| crystal | method | remark | barrier height from the separately adsorbed reactants [eV] |
|---|---|---|---|
| reaction Mo((CH3)3CN)2(C2H5)Cl* + H* → Mo((CH3)3CN)2Cl* + C2H6* on Mo(110) | optB88-vdW//rev-vdW-DF2 | the same calculation in rev-vdW-DF2 missed its lab check; a bond is so stretched that an adsorbate may be little more than its pieces; the barrier may be far too high, as the path may not begin at the reactant's lowest pose | 1.16 |
| elementary step *RuF5 + *BH2 → *RuF4 + *BH2F on the Ru(0001) surface | optB88-vdW//rev-vdW-DF2 | the same calculation in rev-vdW-DF2 missed its lab check; further bonds break past the saddle | 0.39 |